Simulation summary

tetragonal ordered Hf₀.₅Ti₀.₅Se₂ [I4₁/amd], (110) surface, 12.5 Å thin film by PET-MAD-S 1.6 (machine-learned potential) -> surface energy 0.29 J/m2
tetragonal aluminum thiophosphate (AlPS₄) [I4̄], (100) surface, 11.1 Å thin film by LDA (remark: doubtful: it includes the strain energy of another functional's geometry) -> surface energy 0.47 J/m2
monoclinic ZrTiSiGe [P2₁/m], (010) surface, 5.6 Å thin film by PBEsol -> surface energy 1.85 J/m2
rhombohedral ordered MgS₀.₅Se₀.₅ [R3m], (112̄0) surface, 6.2 Å thin film by PBEsol+D3(BJ) (remark: doubtful: it includes the strain energy of another functional's geometry) -> surface energy 0.81 J/m2
NbMo [Cmmm], (010) surface, 9.2 Å film by AM05 (remark: doubtful: it includes the strain energy of another functional's geometry) -> surface energy 2.81 J/m2
hexagonal lutetium monosulfide (LuS) [P6₃/mmc], (101̄0) surface, 12.5 Å thin film by PBEsol -> surface energy 1.06 J/m2
trigonal InGaPSb [P3m1], (112̄0) surface, 8.4 Å thin film by PBE (remark: doubtful: it includes the strain energy of another functional's geometry) -> surface energy 0.16 J/m2
trigonal ZrMoCN [P3m1], (112̄0) surface, 4.5 Å thin film by LDA -> surface energy 3.04 J/m2
orthorhombic Co₂Cu₂Al [Imm2], (110) surface, 8.3 Å thin film by rVV10 (remark: doubtful: it includes the strain energy of another functional's geometry) -> surface energy 1.63 J/m2
monoclinic AgCuAl₂ [Cm], (010) surface, 7.4 Å thin film by PET-OMAD-S (machine-learned potential) -> surface energy 1.21 J/m2
rhombohedral ordered Na₀.₅Li₀.₅Cl [R3̄m], (112̄0) surface, 9.4 Å thin film by PET-OMAD-S (machine-learned potential) -> surface energy 0.33 J/m2
orthorhombic CaMgF₄ [Cmmm], (010) surface, 10.7 Å thin film by LAK (remark: doubtful: it includes the strain energy of another functional's geometry) -> surface energy 0.72 J/m2
Pd3P [Pnma], (010) surface, 7.4 Å film by PBEsol -> surface energy 1.49 J/m2
trigonal HgCd₂S₂Se [P3m1], (112̄0) surface, 6.3 Å thin film by PBEsol -> surface energy 0.37 J/m2
rutile titania [P4₂/mnm], (100) surface, 4.6 Å thin film by PBEsol -> surface energy 0.76 J/m2 [measured: TiO2 (rutile, P42/mnm): mean surface energy 2.2 J/m² (surface enthalpy)]
hexagonal MoPH [P6̄m2], (112̄0) surface, 7.6 Å thin film by PBE -> surface energy 1.56 J/m2
AlP [R-3m], (0001) surface, 13.2 Å film by PET-OMAD-S (machine-learned potential) -> surface energy 1.20 J/m2
ZrGa3 [I4/mmm], (100) surface, 3.9 Å film by SevenNet-l3i5 (machine-learned potential) -> surface energy 1.27 J/m2
hexagonal ordered Zr₀.₅Ti₀.₅N [P6̄m2], (112̄0) surface, 9.2 Å thin film by r²SCAN (remark: doubtful: it includes the strain energy of another functional's geometry) -> surface energy 2.54 J/m2
rhombohedral TiTaC₂ [R3̄m], (112̄0) surface, 9.4 Å thin film by PET-OMat-S (machine-learned potential) -> surface energy 3.30 J/m2
wurtzite gallium(III) arsenide, (112̄0) surface, 4.0 Å thin film by PET-MAD-S 1.6 (machine-learned potential) -> surface energy 0.52 J/m2 [measured: GaAs (F-43m): surface energy 0.76 J/m² ((110) face, fracture surface energy)]
C11b tungsten disilicide, (100) surface, 4.8 Å thin film by optB88-vdW (remark: doubtful: it includes the strain energy of another functional's geometry) -> surface energy 2.73 J/m2
CsCl-type cesium iodide, (110) surface, 9.6 Å thin film by PBE+D3(BJ) (remark: doubtful: it includes the strain energy of another functional's geometry) -> surface energy 0.20 J/m2
monoclinic Ta₅Nb [P2/m], (100) surface, 5.7 Å thin film by PET-OMat-S (machine-learned potential) -> surface energy 2.57 J/m2
monoclinic FeVSi₂ [P2₁], (100) surface, 9.1 Å thin film by PBE (remark: doubtful: it includes the strain energy of another functional's geometry) -> surface energy 2.29 J/m2
orthorhombic ordered Sn₀.₅Si₀.₅O₂ [C222₁], (110) surface, 10.2 Å thin film by PBE (remark: doubtful: it includes the strain energy of another functional's geometry) -> surface energy 0.59 J/m2
orthorhombic Ni₂GaAs [Pmn2₁], (100) surface, 6.9 Å thin film by PBEsol (remark: doubtful: it includes the strain energy of another functional's geometry) -> surface energy 1.48 J/m2
delafossite copper indium oxide, (112̄0) surface, 8.3 Å thin film by MACE-MPA-0 (machine-learned potential) -> surface energy 0.84 J/m2
orthorhombic Mn₂FeSn [Ama2], (100) surface, 6.3 Å thin film by RPBE (remark: doubtful: it includes the strain energy of another functional's geometry) -> surface energy 1.13 J/m2
tetragonal ordered Rb₀.₅Na₀.₅F [P4/mmm], (110) surface, 5.3 Å thin film by PET-MAD-S 1.6 (machine-learned potential) -> surface energy 0.10 J/m2
trigonal CoNiAs₂ [P3̄m1], (112̄0) surface, 7.2 Å thin film by LDA (remark: doubtful: it includes the strain energy of another functional's geometry) -> surface energy 1.39 J/m2
tetragonal Cu₂As [P4/nmm], (001) surface, 5.9 Å thin film by PBE+D3(BJ) (remark: doubtful: it includes the strain energy of another functional's geometry) -> surface energy 1.32 J/m2